First-principles data

* tetragonal Bi2FeAlO6 (P4/mmm, tetragonal), under 3 GPa: PET-OMat-S (machine-learned potential) atomic volume 11 Å³/atom